We ran r2SCAN on beta-PtO2(100) (Pnnm) (O-terminated, with Pt beneath) and found that its work function Φ is 7.18 eV.

When an O monovacancy in ZnAl10O16 (R3m) (on the 9b lattice site at 0.19, 0.81, 0.02) is calculated with r2SCAN with HSE06 band edges (remark: further charges may be stable), the E_ZPL (electron capture, initial charge +2) is 3.37 eV, the structural relaxation energy after a defect of charge +2 captures an electron is 1.54 eV, the average vibrational quantum for electron capture by a centre of charge +2 is 56 meV, the lower bound on the Huang–Rhys factor S for electron capture in charge state +2 is 27.4, the configuration-coordinate crossing-point barrier for electron capture by the +2 charge state is 0.54 eV and the free-to-bound emission peak (radiative electron capture, initial q = +2) is 1.83 eV.

We ran r2SCAN+rVV10 on C24H20BNa(100) (I-42m) (terminated by 2 H, with 2 H, 2 C, 2 H, 2 C, 2 C and 2 C beneath, from the bulk band edges) and found that its VBM depth below vacuum is 5.50 eV.

We ran CCSD(T) embedded in RPA+ on Cl migration by the interstitial mechanism in ZnS (zinc-blende, charge +1) (remark: In earlier runs, with structures that HSE06 relaxed itself, its barrier was 0.89 eV, so r2SCAN's may not suit this or the later methods; this method missed its lab check) and found that its migration energy Em for 3D transport is 0.75 eV.

We ran r2SCAN with HSE06 band edges on an O monovacancy in BaZn3V2O8(OH)2 (R-3m) (Wyckoff position 18h (0.16, 0.84, 0.56)) (remark: further charges may be stable; By its imaginary polar vibration the perfect crystal would distort at 0 K, and these numbers are for the undistorted form) and found that its N_unpaired (q = +2) is 0.00 and its N_unpaired (q = +1) is 1.

When a neutral Ba vacancy in Ba2Sr13 (P-1) (Ba-rich) is calculated with r2SCAN, the ΔEf is 0.90 eV.

We ran r2SCAN on BaIr2Cu(0001) (R3m) (terminated by a half-occupied layer of Ba, with Cu beneath) and found that its work function Φ is 2.14 eV.

When alpha-ZnP2(001) (P43212) (Zn-terminated, with P beneath, from the bulk band edges) is calculated with r2SCAN, the E_vac − E_CBM is 3.47 eV.

When an I monovacancy in Tb7RhI12 (R-3) (Wyckoff site 18f, x = 0.02, y = 0.59, z = 0.16, optimal growth conditions for forming this defect) is calculated with r2SCAN+rVV10 with HSE06 band edges (remark: further charges may be stable), the E_form (EF at midgap) is 1.36 eV.

When the (110) surface of Ir3Si7 (Im-3m) (ending in half a plane of Si over IrSi) is calculated with r2SCAN, the mean of the two principal surface stresses (tension positive) is 2.3 N/m.

When Ba diffusing interstitially in BaY2O4 (Pnma) (ion charge: 2, path: the easiest) is calculated with r2SCAN on a learned potential's paths, the activation energy for migration is 1.11 eV.

We ran r2SCAN on L10 FePd(100) (Pd-terminated, with Fe beneath) and found that its work function Φ is 4.13 eV.

When a native I interstitial in Na2PbI4 (Cmmm) is calculated with r2SCAN+rVV10 with HSE06 band edges, the ZPL position for hole capture by a center of charge -1 is 2.19 eV, the structural relaxation energy after a defect of charge -1 captures a hole is 1.29 eV, the free-to-bound emission peak (radiative hole capture, initial q = -1) is 0.90 eV and the luminescence band width at 300 K for capture of a hole by the defect with charge -1 is 0.61 eV.

When Sr4As2Te(100) (Fd-3m) (terminated by a half-occupied layer of Te, with 2 Sr beneath) is calculated with r2SCAN+rVV10, the mean E_surf is 0.51 J/m^2, the E − E_VBM of occupied surface states is 0.33 eV, the onset of empty surface states below the bulk CB edge is 0.15 eV and the average isotropic surface stress (positive = tensile) is 0.3 N/m.

When an I substitutional on Te in Y4GeTe4 (C2/m) (Wyckoff position 4i (0.4, 0, 0.6), at the chemical potential limit that most favours the defect) is calculated with r2SCAN+rVV10 with HSE06 band edges, the formation energy at the VBM for charge state +1 is -0.26 eV and the formation energy at the VBM for charge state 0 is -0.09 eV.

We ran r2SCAN on LaAuIn(10-10) (P-62m) (La-terminated, with Au beneath) and found that its mean of the two principal surface stresses (tension positive) is 0.9 N/m.